When BaSrAlNbO₆ in F-43m is calculated with vdW-DF3-opt1 (remark: doubtful: the cell and its end members may not have kept one structure), the E_mix (ref. Sr₂AlNbO₆ and Ba₂AlNbO₆, both Fm-3m) is 8.814 meV/atom.